DFT results

PET-OMat-S (machine-learned potential) gives PtPdZn4(100) surface (space group C2/m) (8.1 Å film) a surface energy γ of 0.83 J/m^2.
MS-PBEl gives Ti replacing Y in Y2Sc6O (space group Fm-3m) (1 in 8) a density of states within about 0.4 eV of the Fermi energy of 1.454 states/eV per atom.
r²SCAN predicts that a neutral Si-on-Ge antisite defect (site 1 of 7) in ordered Sn0.1875Ge0.4375Si0.375 (space group Cm) (48-atom cell, from the pure elements) has an energy of formation of 0.08 eV.
GGA-PBEsol gives MgV2Rh3(110) surface (space group P4/mmm) (8.0 Å film) (remark: doubtful) a density of states within about 0.2 eV of the Fermi energy of 0.942 states/eV per atom.